DFT results

Formula & Symmetry & System & Functional & Remark & Result \\
\hline
tetragonal Nb₃Cu & P4/nmm, #129 & Oᵢ⁰, 32-atom host supercell, Cu-rich regime & r2SCAN meta-GGA & - & energy of formation -3.23 eV \\
(100) orthorhombic Zr₂Co₂Sn surface & Cmmm, #65 & d_slab = 7.8 Å & HSE06 hybrid DFT & - & E_vac − E_F 3.89 eV \\
(010) orthorhombic HfZrGe₂ surface & Pmc2₁, #26 & d_slab = 5.3 Å & r2SCAN+D3(BJ) & - & average DOS within approximately ±0.2 eV of the Fermi level 1.070 states/eV per atom \\
monoclinic LaThPt₄Si₄ & C2/m, #12 & Ga(Si) (site 2 of 2), site fraction 1/12 & HSE06 hybrid DFT & doubtful: it includes the strain energy of another functional's geometry & substitution energy E_sub 0.11 eV \\
cubic LiScAuAl & F4̄3m, #216 & - & DFT (PBEsol) & - & volume per atom 16.1 Å3/atom \\
Ta2Rh & I4/mcm & - & r2SCAN meta-GGA & - & average DOS within approximately ±0.2 eV of the Fermi level 0.719 states/eV per atom \\
(101) tetragonal Ta₂Ge surface & I4/mcm, #140 & d_slab = 10.0 Å & r2SCAN meta-GGA & - & surface energy 2.21 J m-2 \\
(112̄0) hexagonal YPt₂Ge surface & P6₃/mmc, #194 & d_slab = 10.8 Å & r2SCAN meta-GGA & - & average DOS within approximately ±0.2 eV of the Fermi level 0.460 states/eV per atom \\